surface reaction CH3C(CH)CH3_ads → CH3C(C)CH3_ads + H_ads on RuAl(110), Al/Ru termination / harmonic transition-state theory on r2SCAN+rVV10//rev-vdW-DF2 (remark: the same calculation in rev-vdW-DF2 missed its lab check on barriers; the slab's lower magnetic state isn't used) / log10(k1/s⁻¹), forward step, T = 200 °C 12.0 / log10(k1/s⁻¹), forward step, T = 300 °C 12.3 / log10(k1/s⁻¹), forward step, T = 400 °C 12.5 / log10 of the backward rate constant in site⁻¹ s⁻¹ at 300 °C and unit coverages 4.7